DFT results

Crystal & Space group & Functional & Result \\
\hline
C$_{11}$H$_{17}$ClO$_{3}$Pd & P$\bar{1}$ & r2SCAN+rVV10 shifted to the HSE06 gap & static refractive index n(0) 1.70; electronic dielectric constant 2.90; optical constant n at 589 nm 1.74; birefringence in the long-wavelength limit 0.100; Δn at 589 nm 0.127; Abbe number (ν$_{d}$) 26 \\
VCoNi$_{2}$ & P4/mmm & DFT (r2SCAN) & absorptive part of the interband relative permittivity at 3 eV 23; absorptive part of the interband relative permittivity at 5 eV 6.5 \\
MnIn2O4 & Fd-3m & r2SCAN+U & VB1–VB2 splitting in the spin channel of the VBM 0.00 eV \\
Sc$_{2}$Cu$_{2}$Zn & Immm & DFT (r2SCAN) & first-neighbor distance r(Cu–Cu) 2.38 Å; Cu–Zn nearest-neighbor distance 2.52 Å; Sc–Cu nearest-neighbor distance 2.69 Å \\
SrPbBr2F2 & P4mm & DFT (r2SCAN) & average Bader volume of Sr 17.4 Å³; average Bader volume of Pb 21.5 Å³; average Bader volume of Br 33.7 Å³; average Bader volume of F 13.5 Å³ \\
Y$_{3}$Ag$_{2}$Ga & P$\bar{3}$m1 & DFT (r2SCAN) & absorptive part of the interband relative permittivity at 3 eV 11; absorptive part of the interband relative permittivity at 5 eV 5.2 \\
LaPdZn$_{2}$Al & Imm2 & DFT (r2SCAN) & average volume per atom 20 Å³ per atom \\
KTlAl$_{2}$Br$_{8}$ & R$\bar{3}$ & hybrid DFT (HSE06) & calculated E$_{g}$ 5.6 eV \\
Nb$_{3}$V(PO$_{4}$)$_{6}$ & P1 & r2SCAN+U & mean Bader effective charge Q$_{B}$ of Nb 3.03 e; mean Bader effective charge Q$_{B}$ of V 2.14 e; mean Bader effective charge Q$_{B}$ of P 3.92 e; mean Bader effective charge Q$_{B}$ of O -1.45 e \\
VCoRh2 & P4/mmm & DFT (r2SCAN) & resistivity–mean free path product along the worst axis 12.7 ×10⁻¹⁶ Ω m²; transport spin polarization P$_{t}$ -42 % \\
V$_{3}$Ni$_{2}$Rh$_{3}$ & Pmmm & DFT (r2SCAN) & average volume per atom 13 Å³ per atom \\
C$_{14}$H$_{13}$NO$_{3}$S & P$\bar{1}$ & r2SCAN+rVV10 & elastic constant C$_{45}$ 0.0 GPa; elastic constant C$_{46}$ -1.0 GPa; elastic constant C$_{56}$ -0.4 GPa \\
LaFeNi & Imma & DFT (r2SCAN) & electronic DOS at the Fermi energy 0.76 per eV per atom \\
CsNaHgSe$_{2}$ & Cmme & r2SCAN+rVV10 & number of electrons in occupied 5p states per Cs atom 6.0; DOS-weighted average of E − E$_{VBM}$ over occupied Cs 5p states -7.85 eV; number of electrons in occupied 5d states per Hg atom 9.9; DOS-weighted average of E − E$_{VBM}$ over occupied Hg 5d states -6.55 eV; number of electrons in occupied 4p states per Se atom 5.1; DOS-weighted average of E − E$_{VBM}$ over occupied Se 4p states -1.03 eV \\
Au$_{5}$Sb & P$\bar{6}$2m & DFT (r2SCAN) & number of electrons in occupied 5d states per Au atom 9.7; centroid of the occupied Au 5d PDOS (E$_{F}$ = 0) -4.36 eV; number of electrons in occupied 5s states per Sb atom 1.9; centroid of the occupied Sb 5s PDOS (E$_{F}$ = 0) -9.32 eV; number of electrons in occupied 5p states per Sb atom 3.4; centroid of the occupied Sb 5p PDOS (E$_{F}$ = 0) -4.30 eV \\
Li$_{2}$Ag$_{2}$ZnF$_{6}$ & C2/m & hybrid DFT (HSE06) & calculated E$_{g}$ 3.8 eV \\